the third transition state in the aqueous cleavage of the Si-As bond of SiH2(OH)-AsH2 (a cluster model of arsenic-doped silicon) by acid hydrolysis with H3O⁺ (3 further explicit waters, etchant at 1 mol/L, associative path; at this point: Si-As breaks and H transfer) was studied in B3LYP-D4/C-PCM (remark: the vibrations don't confirm a saddle), where its Si-As distance (bond to the leaving group) equals 2.594 Å and its magnitude of the imaginary frequency equals 20 cm-1.